Simulation summary

Task: estimate the PBE+D3(BJ) result for Sb$_2$S$_3$ (R-3m) (+2.4% biaxial strain parallel to (0001)) (remark: without LO-TO splitting).
Answer: highest zone-center phonon frequency 272 cm-1